Calculated properties

* Y(ClO₄)₃ (space group P6₃/m): r²SCAN B/G 2.50, longitudinal elastic wave velocity (v_l) 4.27 km/s, transverse speed of sound 2.18 km/s, Debye-averaged speed of sound 2.44 km/s, Debye temperature T_D 305 K, κ_min 0.85 W m⁻¹ K⁻¹
* SrSn₂GeBr₈ (space group P2/m): r2SCAN+rVV10 shifted to the HSE06 gap static refractive index n(0) 2.25, optical permittivity ε_opt 5.05, refractive index n (λ = 589 nm) 2.43, long-wavelength birefringence 0.044, birefringence value (Δn) at λ = 589 nm 0.100, absorption threshold for vertical transitions at α = 1 μm⁻¹ 2.95 eV
* Tb2RuB6 (space group Pbam): r²SCAN average interband contribution to Im(ε) in the 800–2500 nm range 13
* Zn₂WMoO₆ (space group P2₁/c): r2SCAN+U shifted to the HSE06 gap static refractive index n(0) 2.46, optical permittivity ε_opt 6.03, refractive index n (λ = 589 nm) 2.89, long-wavelength birefringence 0.246, birefringence value (Δn) at λ = 589 nm 0.708, absorption threshold for vertical transitions at α = 1 μm⁻¹ 1.83 eV
* ScAgZnIn (space group F4̄3m): r²SCAN imaginary part of the dielectric constant due to interband transitions at 3 eV 14, imaginary part of the dielectric constant due to interband transitions at 5 eV 8.4
* MgZrCu₂ (space group P6₃/mmc): r²SCAN (remark: metallic, and in good metals electrons carry most of the heat) B/G 1.94, longitudinal elastic wave velocity (v_l) 5.43 km/s, transverse speed of sound 3.00 km/s, Debye-averaged speed of sound 3.34 km/s, Debye temperature T_D 392 K, κ_min 0.99 W m⁻¹ K⁻¹
* LiSr2InB4O10 (space group P21/c): r²SCAN n(O 2p) per atom summed over filled states 5.0, barycentre of the filled part of the O 2p band referenced to the valence band edge E_v -2.62 eV
* C10H12BrNO3 (space group P21): r2SCAN+rVV10 average QTAIM charge of C 0.31 e, average QTAIM charge of H 0.15 e, average QTAIM charge of O -1.16 e, average QTAIM charge of N -1.32 e, average QTAIM charge of Br -0.08 e